DFT results

formula & system & theory & remark & result \\
\hline
the reaction Ru(CH2CHCHCH2)(CO)3* → Ru(CO)3* + CH2CHCHCH2* on Ru(0001) precovered with 7.5 CO per nm² & 1.59 nm² cell & harmonic transition-state theory on optB88-vdW//rev-vdW-DF2 & the same calculation in rev-vdW-DF2 missed its lab check on clean surfaces' barriers; the saddle has no imaginary mode on a rigid slab; may be too fast, as any rise to the separated fragments isn't counted & log10 of the forward rate coefficient in s⁻¹ at 200 °C -0.2; log10 of the forward rate coefficient in s⁻¹ at 300 °C 2.3; log10 of the forward rate coefficient in s⁻¹ at 400 °C 4.0; log10 of the reactive sticking probability at 300 °C, assuming no blocking by the layer 0.0 \\
interstitial O near the interface of amorphous HfO2 on amorphous InGa3Zn2O8 & 0.2 Å into the amorphous InGa3Zn2O8 from interface 1, bonded to 1 Hf + 1 O + 1 Zn at charge 0, bonded to 1 Hf + 1 In + 1 Zn at charge -2 & TASK & one site in one model; includes a wider rearrangement of the stack; the defect moves or rebonds away from this site; not converged with the cell's size; its depth differs with its charge; the same calculation in HSE06 missed its lab check & U_eff (q = -1) -0.63 eV \\
β-gallium oxide & defect pair of N on the O site and a Li interstitial defect, charge +1, spin 1/2, on the O site with 3 Ga at a mean 1.87 Å, about C1 symmetry, nucleus: O with 3 Ga at 1.84 to 1.96 Å, 2.69 Å from the atom with the most spin & HSE06 & - & isotropic part of the ¹⁷O hyperfine tensor -19.7 MHz; uniaxial hyperfine constant b of the oxygen-17 nucleus (A∥ = a + 2b) -8.82 MHz; ¹⁷O quadrupolar coupling constant CQ 5.69 MHz; EFG asymmetry parameter η 0.05; site spin magnetisation (Voronoi-cell integration) 0.050 electrons; s-projected spin magnetization within the atom's PAW sphere 0.003 electrons \\
the aqueous cleavage of the Si-Si bond of Si(OH)3-SiH2PH2 (a cluster model of phosphorus-doped silicon) by OH⁻ & 3 further explicit waters, etchant at 1 mol/L, associative path & ωB97M-V/SMD//B3LYP-D4 & this method missed its lab check & electronic energy change on forming the reactant complex from the isolated reactants -91.3 kJ mol⁻¹; Eel(TS1) − Eel(separated reactants) for Si–O bond formation with H transfer -44.3 kJ mol⁻¹; relative electronic energy of the first intermediate (adduct, separated reactants = 0) -72.4 kJ mol⁻¹; Eel(TS2, Si–Si breaking) − Eel(separated reactants) -63.6 kJ mol⁻¹; relative electronic energy of the second intermediate (bond cleaved, new group at the center, separated reactants set to zero) -103.9 kJ mol⁻¹; third-step (H transfer) transition-state electronic energy relative to the reactants at infinite separation -79.7 kJ mol⁻¹ \\